Calculated properties

Within r²SCAN, Ni on Co's site in fluorite-type CoSi2 (Fm-3m) (remark: not checked against measurements) is found to have a defect relaxation volume of 0.7 Å3, a slope of the defect formation energy versus biaxial strain in the (001) plane (tensile positive) of -7 meV/% and a strain derivative of the defect formation energy under uniaxial tension along [100] of -2 meV/%.

Si-site Tc in α-quartz silicon(IV) oxide (most stable configuration of each charge state) was studied in DD-r²SCAN (remark: the spin is unsure; not checked against measurements), where its relaxation volume in charge state 0 equals 11.2 Å3.

Within r²SCAN, a substitutional Sn dopant in molybdenum (remark: the same calculation in PBEsol missed its lab check) is found to have a defect relaxation volume of 3.9 Å3, a slope of the defect formation energy versus biaxial strain in the (110) plane (tensile positive) of -73 meV/% and a strain derivative of the defect formation energy under uniaxial tension along [100] of -33 meV/%.

C-site O complexed with a Si vacancy defect in 4H-carborundum (most stable configuration of each charge state) was studied in HSE (remark: not checked against measurements), where its trace of the relaxation volume tensor for q = -1, EF at the VBM equals 0.0 Å3, its ΔV_rel (q = -1, EF = EC) equals -0.3 Å3, its dE_f/dε_∥ ((001) biaxial strain, tension positive, charge state -1, EF = E_VBM) equals 19 meV/%, its strain sensitivity of the defect formation energy under [100] uniaxial tensile stress, signed minimum over orientations (q = -1, Fermi level at VBM) equals -23 meV/% and its maximum strain derivative of the defect formation energy over orientations, uniaxial tension along [100], charge state -1, Fermi level at the VBM equals 59 meV/%.